DFT results

When CaSr₂BaS₄ [#65] is calculated with WC (remark: doubtful: it includes the strain energy of another functional's geometry), the energy of mixing from Sr3CaS4 and Ba3CaS4 in the Cmmm structure is -2.726 meV/atom.